First-principles data

Q: What does r²SCAN+rVV10//rev-vdW-DF2 give for CH$_3$CH$_2$CH$_2$CH on the (0001) surface of ruthenium (remark: the same calculation in rev-vdW-DF2 missed its lab check)?
A: The formation energy (reference species: CH$_4$(g), H$_2$(g)) is 2.17 eV.

Task: estimate the hybrid DFT (HSE06) result for the F_O defect in amorphous InGaZnO$_4$ (mean over 11 sites with 1 In + 1 Ga + 1 Zn around the defect's anion, Fermi level at the conduction band minimum, against ½F2 and ½O2) (remark: a learned potential made the glass; not checked against measurements; some sites trap no further electrons).
Answer: charged-state formation energy (q = +1) -0.87 eV

Q: What does optB88-vdW//rev-vdW-DF2 give for IrO(CH2CHCH2) adsorbed on Ir(111) (remark: the same calculation in rev-vdW-DF2 missed its lab check)?
A: The E$_f$ (vs. Ir(s), CH$_4$(g), H$_2$O(g), H$_2$(g)) is 3.38 eV.

Q: What does DD-PBE0 give for N_O in amorphous In-Zn oxide (In:Zn = 1:1) (at an O site originally bonded to In at 2.08 Å, In at 2.12 Å, In at 2.15 Å, Fermi level at the conduction band minimum, against ½N2 and ½O2) (remark: a learned potential made the glass; not checked against measurements, and a related check on crystals missed; one site in one model; may include the glass's own relaxation; includes a lasting rearrangement of the glass)?
A: The charged-state formation energy (q = +1) is 6.19 eV.